DFT results

the gas-phase dissociation AlH2(SiMe3) → AlH(SiMe3) + H
functional: CCSD(T)//ωB97X-D3(BJ)
remark: not checked against measurements
bond dissociation energy D_0: 3.49 eV

wurtzite AlN with Li on 16.7% of the cation sites and P on 16.7% of the cation sites, stress-free, one quasi-random Al32Li8P8N48 cell, single domain
functional: DFT-LDA
remark: not checked against measurements; the gap is narrow, which makes responses unsure
piezoelectric stress constant e33: 2.02 C m⁻²
piezoelectric stress constant e31: -0.34 C m⁻²
piezoelectric stress constant e15: -0.18 C m⁻²
e31,eff of a substrate-clamped thin film: -1.17 C m⁻²

a-InGaZnO (In:Ga:Zn = 1:3:6), O atom (neighbours Ga at 1.79 Å (which has 3 O), Zn at 1.91 Å (4 O), Zn at 1.94 Å (4 O); 3.23 Å from the defect) at an O vacancy (charge +1; the missing O was bonded to 1 Ga and 2 Zn; nearest metals Ga at 1.6 Å, Zn at 1.7 Å, Zn at 2.6 Å, Ga at 3.0 Å and Zn at 3.7 Å)
functional: LAK on r2SCAN geometries
remark: not checked against measurements; a learned potential made the glass; this form is never the stable one in HSE06
isotropic ¹⁷O hyperfine constant a_iso: -23.2 MHz
oxygen-17 principal hyperfine parameter A of smallest magnitude: -10.3 MHz
principal ¹⁷O HFCC (middle in magnitude): -11.0 MHz
largest-magnitude principal component of the oxygen-17 hyperfine interaction: -48.4 MHz

MFM capacitor at V = 0 (film: Pca21 Hf0.5Zr0.5O2 (001), both electrodes: V (110)), 8 cation planes thick, ordered alloy, bcc V strained to fit the film, abrupt single-domain model, polarization counted from cubic fluorite, at the interface that the polarization points toward
functional: r2SCAN+rVV10
remark: not checked against measurements; the film reconstructed here
interfacial O–V contact density (O in the film, V in the electrode): 18.9 per nm²
min. contact length (film O to electrode V): 1.93 angstrom
average O(film)–V(electrode) bond length: 2.08 angstrom
interfacial Zr–V contact density (Zr in the film, V in the electrode): 17.7 per nm²
min. contact length (film Zr to electrode V): 2.63 angstrom
average Zr(film)–V(electrode) bond length: 3.22 angstrom

adsorbed B2 on Rh(111)
functional: rev-vdW-DF2
remark: this method missed its lab check
E_f (vs. BH3(g), H2(g)): -2.52 eV

isolated neutral F–Xe diatomic system, lowest electronic state found, head-on collision, by centre-of-mass energy
functional: scalar-relativistic r2SCAN
remark: not checked against measurements
minimum approach distance at an energy of 1000 eV: 0.4916 angstrom
minimum approach distance at an energy of 3000 eV: 0.3238 angstrom

gas-phase reaction SiH(NMe2)3 → SiH2(NMe2)2 + MeN=CH2
functional: PBE0-D3(BJ)
remark: not checked against measurements
one-step activation enthalpy at 298 K: 303.7 kJ/mol
Δ‡S (one step, 298 K, 1 bar): -3 J/(mol K)

α-cristobalite SiO2(101) with 4.9 single Si-OH groups per nm², reaction O-InMe2* + NH3 → O-InMe(NH2)* + CH4 (co-reactant's ligand exchange; following O-H* + InMe3 → O-InMe2* + CH4; the grafted In is bonded to one O and one OH of the surface), 1.63 nm² cell
functional: ωB97M-V//r2SCAN+rVV10
remark: r2SCAN+rVV10 missed its lab check on barriers
Ea (relative to the adsorbed state): 1.25 eV
transition-state energy relative to the separated reactants: 0.43 eV
reverse barrier from the adsorbed products: 1.14 eV

pristine α-Al2O3(0001), surface Al atom (bonded to 3 O, and to O of the adsorbate; 0.4 Å above the adsorbate-free surface's top heavy atom) beside reacted CF3COOH (split into C2F3O2 (on Al) and H (on O)), coverage 0.73 per nm²
functional: r2SCAN ΔSCF on r2SCAN+rVV10 geometries
remark: its lab check passed, but had no case like this; its calibration, in a metal, may not carry over; other products may be lower
EB(Al 2p3/2) (adsorbate-free surface E_vac = 0, calibrated to one experimental line): 78.52 eV

Ge(111):H (1 H per top Ge), etch step (*Ge)3GeH + HF(g) + H2O(g) → (*Ge)3GeF + H2(g) + H2O(g) (HF replacing H, with H2O as the proton's relay), 1.25 nm² cell
functional: RPBE//r2SCAN+rVV10
remark: not checked against measurements
total adsorption energy of the two co-adsorbed reactants (negative for exothermic adsorption): -0.17 eV
overall reaction energy (isolated reactants to isolated products): -0.33 eV
E(adsorbed products) − E(separated reactants): -0.40 eV
energy cost of releasing both volatile products from the surface into the gas phase: 0.07 eV

otherwise hydrogen-covered silicon (001)-(2×1) surface, reaction Cl* + H* → HCl(g) (recombinative desorption) with one atom from each of two neighbouring top atoms that aren't dimerised (SiH-Cl and SiH-H), 2.36 nm² cell
functional: ωB97M-V//r2SCAN+rVV10
remark: not checked against measurements
reaction energy to the separated products: 1.02 eV
ΔEr to the adsorbed product state, prior to desorption: 0.87 eV
desorption energy of the gas-phase product: 0.15 eV

isolated neutral B–Hf diatomic system, lowest electronic state found, classical scattering by the repulsive part of the potential, by centre-of-mass energy
functional: scalar-relativistic ωB97M-V
remark: not checked against measurements
σMT(E = 100 eV): 2.48 Å²
σMT(E = 300 eV): 1.45 Å²
σMT(E = 1000 eV): 0.698 Å²
σMT(E = 3000 eV): 0.318 Å²

P63mc phase of GaN incorporating 1.2×10²¹ S atoms per cm³ in place of 2.78% of its N atoms, periodic array of neutral dopants, at the undoped r2SCAN lattice, no spin-orbit coupling
functional: TASK on r2SCAN geometries
remark: not checked against measurements
EF − E_CBM of the pure host at equal electron concentration with a homogeneous compensating background charge: 1.334 eV

gas-phase reaction Hf(CH3)2Cp2 → Hf(cyclo[CCHCHCHCH])(CH3)Cp + CH4
functional: rev-vdW-DF2//PBE0-D3(BJ)
remark: the same calculation in ωB97M-V missed its lab check on main-group barriers
ΔH‡(298 K), single step: 220.8 kJ/mol

W(110) (clean surface), reaction HfCl4 → HfCl3* + Cl* at a full inhibitor layer of trimethylamine (bound by NMe3 → C3H8N* + ½ H2; 3.4 per nm²), less one molecule per cell,, 1.48 nm² cell
functional: r2SCAN+rVV10
remark: the inhibitors move aside, over an unknown barrier
Bader charge on the reacting W atom in the transition state: 0.20 e
Bader charge on the reacting Hf atom in the transition state: 1.84 e
Bader charge on the reacting Cl atom in the transition state: -0.67 e

isolated neutral Be–La diatomic system, lowest electronic state found, spin-unrestricted
functional: scalar-relativistic r2SCAN
⟨S²⟩ value at R = 0.9 Å: 0.76
⟨S²⟩ value at R = 1 Å: 0.76
⟨S²⟩ value at R = 1.1 Å: 0.77
⟨S²⟩ value at R = 1.2 Å: 0.77
⟨S²⟩ value at R = 1.3 Å: 0.77
⟨S²⟩ value at R = 1.4 Å: 0.78

isolated neutral La–Bi diatomic system, lowest electronic state found, relative to the separate atoms
functional: scalar-relativistic PBE0
remark: not checked against measurements; lacks spin-orbit coupling, which matters here
potential energy of interaction with the atoms 1.2 Å apart: 175.5 eV
potential energy of interaction with the atoms 1.3 Å apart: 120.9 eV
potential energy of interaction with the atoms 1.4 Å apart: 84.29 eV
potential energy of interaction with the atoms 1.5 Å apart: 59.01 eV
potential energy of interaction with the atoms 1.6 Å apart: 41.19 eV
potential energy of interaction with the atoms 1.8 Å apart: 19.32 eV

a free-standing (100) film of 8 cation layers cut from polar orthorhombic (Pca21) HfO2, polar axis c, with 2 × (O replaced by 2 F) on each face per 25 Å² cell
functional: r2SCAN+rVV10
remark: not checked against measurements
average bond length in cation layer 1 from the surface (averaged over both surfaces): 2.080 angstrom
average bond length in cation layer 2 from the surface (averaged over both surfaces): 2.133 angstrom
average bond length in cation layer 3 from the surface (averaged over both surfaces): 2.131 angstrom
average bond length in cation layer 4 from the surface (averaged over both surfaces): 2.131 angstrom

gas-phase atomization of PtI to Pt + I
functional: B2GP-PLYP-D3(BJ)//ωB97X-D3(BJ)
remark: not checked against measurements; includes a large, rough spin-orbit shift; a ground state's spin is unsure
bond dissociation energy D_0: 2.54 eV

adsorbed H2O on Ru(0001)
functional: RPBE//rev-vdW-DF2
remark: the same calculation in rev-vdW-DF2 missed its lab check on binding energies
G_ads (harmonic), 10 Pa, 200 °C: 0.88 eV
G_ads (harmonic), 10 Pa, 300 °C: 1.09 eV
G_ads (harmonic), 10 Pa, 400 °C: 1.29 eV

vacuum-separated ZrO2 (001) slab containing 8 cation planes and constructed from the nonpolar orthorhombic structure (space group Pbcn), indexed on a 5.0 × 5.6 × 5.2 Å cell, bare
functional: one-shot HSE06 on r2SCAN+rVV10 orbitals and geometries
remark: not checked against measurements; the Pbcn crystal isn't quite a minimum; the film left that phase as it relaxed, and what it became depends on the search
slab energy in excess of the bulk crystal divided by the total area of both surfaces: 1.492 J/m^2
energy measured from that of the bulk P21/c monoclinic structure: 437.2 meV per cation

an isolated pair of neutral Ne and Pd atoms, lowest electronic state found, relative to the separate atoms
functional: scalar-relativistic Hartree-Fock
remark: not checked against measurements
potential energy of interaction with the atoms 0.2 Å apart: 8588.8 eV
potential energy of interaction with the atoms 0.25 Å apart: 5288.1 eV
potential energy of interaction with the atoms 0.3 Å apart: 3449.1 eV
potential energy of interaction with the atoms 0.35 Å apart: 2375.0 eV
potential energy of interaction with the atoms 0.4 Å apart: 1705.9 eV
potential energy of interaction with the atoms 0.45 Å apart: 1245.5 eV

tetragonal (P42/nmc) ZrO2 with Si on 12.5% of the cation sites, with the dopants filling adjacent cation planes in turn, normal to the polar phase's a axis, stress-free, Zr28Si4O64 cell
functional: DFT-LDA
remark: the same calculation in r2SCAN+rVV10 missed its lab check; the tetragonal cell is distorted, and is tetragonal only on average
total energy difference with respect to the polar Pca2_1 polymorph: -41.4 meV per formula unit

F on O's site in amorphous In-Ga-Zn oxide (In:Ga:Zn = 2:1:3), at an O site originally bonded to Ga at 1.86 Å, Zn at 1.99 Å, Zn at 2.07 Å, In at 2.24 Å, Fermi level at the conduction band minimum, against ½F2 and ½O2
functional: DD-PBE0
remark: a learned potential made the glass; not checked against measurements; one site in one model
ΔEf (charge +1): 0.15 eV
ΔEf (charge -1): 0.68 eV

h-BN, vacancy-O pair (Vac_B–O_N), at the measured lattice, charge -2, atom: B with 1 O at 1.37 Å and 2 N at 1.45 Å, 1.4 Å from the defect
functional: HSE06 ΔSCF on r2SCAN geometries
remark: such values missed their lab check, which had only other elements
B 1s BE shift vs. pristine crystal: -0.58 eV

gas-phase ion-pair formation e⁻ + BMeCl → BCl⁻ + CH3⁺ + e⁻
functional: B2GP-PLYP-D3(BJ)//ωB97X-D3(BJ)
remark: not checked against measurements
thermochemical onset at 0 K: 12.66 eV

extra lithium atom in amorphous SiOₓ where x = 1.5, charge +1, Fermi level at mid-gap, mean over cells' lowest sites
functional: HSE06 on r2SCAN geometries
remark: not checked against measurements; the glass is a bond-switching model
solution energy relative to an isolated Li atom: -2.57 eV

C6H6 on the Si-precovered (16.9 atoms nm⁻²), Si-terminated tetragonal MoSi2(112) surface, 1.24 nm² cell
functional: rev-vdW-DF2
remark: the surface itself rearranges; the layer rearranges into a lower form than its reference; the layer has a lower arrangement that the search missed
d(C_ads–Si_surf), shortest: 1.98 angstrom
largest C-C bond length inside the adsorbate: 1.50 angstrom

α-PbO2-type TiO2 supercell (12 formula units) containing 1 Pb on the Ti sublattice and 1 oxygen vacancy, lowest arrangement found, stress-free, space group P1
functional: r2SCAN+rVV10
remark: not checked against measurements; the α-PbO2-type cell is partly reconstructed; the α-PbO2-type cell's phonons weren't tested
shortest crystallographic axis length: 4.552 angstrom
middle lattice parameter: 4.929 angstrom
maximum cell edge length, max(a, b, c): 5.511 angstrom
V per formula unit: 30.90 Å^3
largest deviation of an atom from its ideal position: 0.73 angstrom

Cl→Rh substitution (Cl in place of Rh) at the Σ3 (111)[1-10] symmetric tilt GB in CsCl-structure RhAl, area per solute atom of 0.61 nm²
functional: RPBE
remark: not checked against measurements
solute segregation energy to the energetically preferred site from a substitutional site in bulk RhAl (negative if bound): -1.95 eV

melt-quenched amorphous InGaZnO4 (quench rate 270 K/ps), O atom (bonded to 2 In and 2 Zn; 3.55 Å from the defect) at interstitial H (charge -1; as a hydroxyl; nearest metals Zn at 2.6 Å, In at 2.6 Å, In at 2.7 Å, Ga at 3.0 Å and In at 3.4 Å)
functional: r²SCAN
remark: not checked against measurements; a learned potential made the glass; metals trap two of the electrons, and in HSE06 such forms are almost never as stable as charge +1; without the cell's charged background, about 0.2 eV higher per unit of positive charge; with the core hole its sign may differ
initial-state O 1s core-level shift (CLS) from the mean O binding energy in the defect-free film: -0.06 eV
initial-state chemical shift of the O 1s XPS binding energy from the same atom's defect-free value: 0.20 eV

the gas-phase protolysis WCl6 + HI → WCl5I + HCl
functional: transition-state theory with Eckart tunneling on PBE0-D3(BJ)//ωB97X-D3(BJ)
remark: the same calculation in ωB97M-V missed its lab check on rates
common logarithm of the high-pressure limiting rate coefficient in cm³ molecule⁻¹ s⁻¹ at 100 °C: -28.9
common logarithm of the high-pressure limiting rate coefficient in cm³ molecule⁻¹ s⁻¹ at 200 °C: -25.4
common logarithm of the high-pressure limiting rate coefficient in cm³ molecule⁻¹ s⁻¹ at 300 °C: -23.0
common logarithm of the high-pressure limiting rate coefficient in cm³ molecule⁻¹ s⁻¹ at 400 °C: -21.3